{"formula": "YPt2Sn", "sg": "P63/mmc", "xc": "r2SCAN", "volume per atom [A^3/atom]": 20.2}
{"formula": "CdBe4Te5", "sg": "Imm2", "xc": "G0W0 with spin-orbit coupling", "calculated band gap [eV]": 2.56}